First-principles data

amorphous InGaZnO4 (cooled at 270 K/ps), Ga atom (bonded to 5 O at 1.85 to 2.12 Å), defect-free, quenched sample 8 by LAK on r2SCAN geometries (remark: such values missed their lab check; a learned potential made the glass) → gallium-71 quadrupolar coupling C_Q -29.7 MHz
amorphous SiO2 with a surface OH density of 4.1 nm⁻², etch step (*O)SiF3 + PF5(g) → *OPF4 + SiF4(g) (PF5 breaking the last Si-O back bond; once the site has reacted with 2 HF), at the Si that starts bonded to F at 1.56, F at 1.57, F at 1.57 and O at 1.60 Å, whose 1.60 Å bond breaks, 1.45 nm² cell by HSE06-D3(BJ)//r2SCAN+rVV10 (remark: r2SCAN+rVV10 missed its lab check on barriers; one patch of a glass that a learned potential made; one site of one small amorphous model; the surface is metastable, as it has a lower form) → intrinsic activation barrier (referenced to the adsorbed reactants) 1.38 eV, transition-state energy minus the sum of the isolated reactant energies 1.03 eV, reverse barrier from the adsorbed products 1.17 eV, effective activation energy E_a,eff (largest rise from any state to any subsequent state, desorption included) 1.38 eV
the reaction Ru(chd)* + O* → Ru(cyclo[CH2CHCHCHCHCH])* + OH* on Ru(10-15), chd: 1,3-cyclohexadiene by non-spin-polarized r2SCAN+rVV10//rev-vdW-DF2 in VASP (remark: the same calculation in rev-vdW-DF2 missed its lab check; these minima needn't be the lowest) → forward activation energy from the local minimum immediately preceding the transition state 0.646 eV, reverse activation barrier from the local minimum immediately after the transition state 0.315 eV
AlH3(N(CH3)3) surface species on Al-terminated Al3Ta(110) by detailed balance with unit sticking on r2SCAN+rVV10//rev-vdW-DF2 (remark: the same calculation in rev-vdW-DF2 missed its lab check on binding energies) → desorption rate constant at 200 °C, log10(k/s⁻¹) -1.2, desorption rate constant at 300 °C, log10(k/s⁻¹) 2.1, desorption rate constant at 400 °C, log10(k/s⁻¹) 4.4
m-HfO2, Se dopant on an O site (SeO), on the O site with 3 Hf neighbours at a mean 2.08 Å, net spin 0 μB at charge 0 and 1 μB at charge -1 by HISS → configuration coordinate displacement ΔQ for the 0/-1 transition 2.52 amu^½ Å, largest shift in atomic position between the relaxed 0 and -1 charge states 0.18 angstrom
B1-phase GaN with Sc occupying 20.8% of cation sites, stress-free, one quasi-random Ga38Sc10N48 cell by PBEsol (remark: the same calculation in r2SCAN+rVV10 missed its lab check) → energy referenced to the wurtzite polymorph 505.0 meV per formula unit
two-atom system of uncharged Y and Tc in free space, lowest electronic state found, classical scattering by the repulsive part of the potential, by centre-of-mass energy by scalar-relativistic MP2 (remark: not checked against measurements; less sure, as one determinant describes the pair poorly; far from CCSD(T), as second order isn't enough) → momentum-transport cross section for collisions at 100 eV 4.47 Å², momentum-transport cross section for collisions at 300 eV 3.00 Å², momentum-transport cross section for collisions at 1000 eV 1.71 Å², momentum-transport cross section for collisions at 3000 eV 0.891 Å²
ScPt2Si (Cmcm), r2SCAN structure, axes a < c < b by r2SCAN → ballistic conductance per unit area across the (001) plane 0.267 ×10¹⁵ S/m², ballistic conductance per unit area across the (100) plane 0.470 ×10¹⁵ S/m², ballistic conductance per unit area across the (010) plane 0.235 ×10¹⁵ S/m², ballistic conductance per unit area across the (110) plane 0.457 ×10¹⁵ S/m², ballistic conductance per unit area across the (101) plane 0.422 ×10¹⁵ S/m², ballistic conductance per unit area across the (011) plane 0.272 ×10¹⁵ S/m²
GaN(10-10), with one F on each top Ga and one H on each top N, surface N atom (bonded to H and 3 Ga; donating an H bond to F; 1.6 Å below the surface's top heavy atom; one of 6 alike) by r2SCAN on r2SCAN+rVV10 geometries → Q_Bader of N (ground state) -1.52 e, Q_Bader of N (final state, incl. core-hole charge) -1.34 e
hydroxylated α-Al2O3(0001) (15.3 bridging OH/nm²), ordered monolayer of the silanetriol C4H12O3Si (O-H* + R-Si(OH)3 → O-Si(OH)2R* + H2O, R = butyl), 3.41 molecules per nm², 2 per cell by optB88-vdW on rev-vdW-DF2 geometries (remark: this kind of calculation missed its lab check; such changes were mostly too negative; the silanes aren't cross-linked) → coating-induced vacuum level shift without band bending 1.61 eV
interstitial B at the Σ3 (112)[1-10] symmetric tilt grain boundary in fluorite CoSi2, 0.96 solute atoms per nm² by r2SCAN + Landauer transport (remark: this method missed its lab check on pure metals' clean boundaries; may not be converged) → excess specific resistance relative to the clean boundary 0.11 fΩ m², resistance-area product 1.82 fΩ m², mean electron reflectivity 59.6 %, conductance per area from the Landauer formula 0.3273 ×10¹⁵ S/m²
two-atom system of uncharged Na and Sn in free space, lowest electronic state found, head-on collision, by centre-of-mass energy by scalar-relativistic LDA (remark: not checked against measurements) → minimum internuclear distance at a collision energy of 1 eV 2.006 angstrom, minimum internuclear distance at a collision energy of 3 eV 1.831 angstrom, minimum internuclear distance at a collision energy of 10 eV 1.542 angstrom, minimum internuclear distance at a collision energy of 30 eV 1.262 angstrom, minimum internuclear distance at a collision energy of 100 eV 0.989 angstrom, minimum internuclear distance at a collision energy of 300 eV 0.745 angstrom